Computed values

Calculations on Ti on Hf's site in monoclinic HfO2 in P21/c (in its lowest form at each charge) with DFT-HSE06 (remark: not checked against measurements) yield a relaxation volume for q = +1, E$_{F}$ at the VBM of -5.1 Å³ and a relaxation volume ΔV$_{rel}$ of the +1 charge state, Fermi energy at the conduction band edge of -5.1 Å³.